Simulation summary

GGA-PBEsol gives PtNiGeSi in No. 6 a volume of 14.0 Å³/atom.
r²SCAN predicts that an isolated sheet of GeP (-1% equibiaxial in-plane strain) has a hole mass (harmonic mean over directions) of 0.663 m_e, an energy relative to the unstrained cell of 2.471 meV/atom and a mean in-plane stress, positive in tension of -1.136 N/m.
PBE+D3(BJ) gives BeBrCl in Ima2 (-2% uniaxial strain along [001]) a mean electron mass of 0.47 m_e.
MACE-MPA-0 (machine-learned potential) gives CuZn7O8 in No. 38 a shear modulus (Hill average) of 35.05 GPa, a Young's modulus (Hill average) of 96.19 GPa, a Poisson's ratio (Hill average) of 0.372, a longitudinal speed of sound in a polycrystal of 5.625 km/s, a transverse speed of sound in a polycrystal of 2.540 km/s and an elastic Debye temperature of 368.4 K.
MACE-MPA-0 (machine-learned potential) predicts that ordered Cd0.5Hg0.5S0.5Te0.5 in No. 160 (under an applied pressure of 1 GPa) has a lowest optical phonon at the zone centre (negative if imaginary) of 21.59 cm⁻¹.
MACE-MPA-0 (machine-learned potential) gives Zr2HfCN2 in No. 156 a lowest optical phonon at the zone centre (negative if imaginary) of 106.5 cm⁻¹.
r²SCAN gives Ti2AgCu in No. 99 a volume of 15.5 Å³/atom.
GGA-PBEsol gives Se in No. 154 (under an applied pressure of 4 GPa) a lattice constant a of 3.812 Å, a lattice constant c of 5.156 Å, a density of 6.064 g/cm³, a mean distance to the nearest neighbour of 2.466 Å and a shortest distance from Se to another atom of 2.466 Å. In experiments on Se (phase not stated) at ambient pressure, the density is 4.79 g/cm³ (given as specific gravity).
SCAN predicts that Ba2Nb2O7 in Cmc21 (on the lattice of Sr2Nb2O7) has a mean electron mass of 0.82 m_e.
MACE-MPA-0 (machine-learned potential) predicts that Ge3Si2C3 in No. 6 (under biaxial strain of +0.8% in the (100) plane) has an energy relative to the unstrained cell of 0.882 meV/atom and a mean in-plane stress, positive in tension of 1.227 GPa.
GGA-PBEsol predicts that La2RuAlO6 in No. 123 (under an applied pressure of 3 GPa) has a density of states within about 0.2 eV of the Fermi level of 0.348 states/eV per atom and a spin polarisation near the Fermi level of -4.11 %.
GGA-PBE gives Li2NbBiO6 in No. 148 (uniaxial [0001] strain of +1.5%) a mean electron mass of 0.69 m_e.
rev-vdW-DF2 gives CdSnO2 in No. 99 a calculated band gap of 0.73 eV.
LDA predicts that NiI2 in No. 166 (under an applied pressure of 3 GPa) has a net moment of 0.41 μB/atom.
GGA-PBEsol predicts that NiAs-type ScTe (under biaxial strain of +2% in the (0001) plane) has a lattice constant a of 4.123 Å, a lattice constant c of 6.779 Å, a density of 5.742 g/cm³, a mean distance to the nearest neighbour of 2.922 Å, a shortest distance from Te to its first shell of neighbours of 2.922 Å and a longest distance from Te to its first shell of neighbours of 2.922 Å. When unstrained ScTe (NiAs type, P63/mmc) is measured, a = 4.12, c = 6.748 Å. When unstrained ScTe (hexagonal, P63/mmc) is measured, the density is 5.65 g/cm³ (298 K).
SCAN predicts that a sheet of Hf3TaS6Se2 has a density of states within about 0.2 eV of the Fermi level of 0.279 states/eV per atom.